First-principles data

## pristine CoSi$_{2}$(111) terminated by a complete Si–Co–Si triple layer, surface Co atom (bonded to 7 Si, and to Cl of the adsorbate; 0.5 Å below the adsorbate-free surface's top heavy atom) beside reacted HfCl4 (split into Cl3Hf (on Co and Si) and Cl (on Co and Si)), coverage 0.91 per nm²
RPBE ΔSCF on r2SCAN+rVV10 geometries results
remark: its lab check passed, but had no case like this; its calibration, in a metal, may not carry over; other products may be lower
Co 2p3/2 core-level binding energy (CLBE, Fermi-level reference, aligned to one measured peak): 778.33 eV

## bare Co(0001) slab, surface Co atom (bonded to 9 Co, and to C and W of the adsorbate; level with the adsorbate-free surface's top heavy atom; one of 2 alike) beside reacted W(CO)6 (split into C5O5W (on Co) and CO (on Co)), coverage 1.19 per nm²
RPBE ΔSCF on r2SCAN+rVV10 geometries results
remark: its lab check passed, but had no case like this; its calibration, in a metal, may not carry over; other products may be lower; about the mean of a spin-split line
Co 2p3/2 core-level binding energy (CLBE, Fermi-level reference, aligned to one measured peak): 778.31 eV